First-principles data

| Crystal | Symmetry | System | Method | Remark | Result |
|---|---|---|---|---|---|
| orthorhombic intermetallic TiRuIrPt | Pmmm, orthorhombic | - | HSE06 | doubtful: it includes the strain energy of another functional's geometry | formation energy per atom -0.77 eV/atom |
| tetragonal Zn5S4Se | I-4, tetragonal | - | r2SCAN | - | average volume per atom 20.2 Å^3/atom |
| tetragonal barium platinum zinc silicide BaPtZn2Si | I4mm, tetragonal | - | r2SCAN | without LO-TO splitting | highest Γ-point phonon frequency 300 cm-1 |
| tetragonal Ga2AlP2Bi | I-4m2, tetragonal | keeping the Ga2AlP2Sb lattice | GW (G0W0@r2SCAN) | - | calculated smallest direct gap 0.798 eV |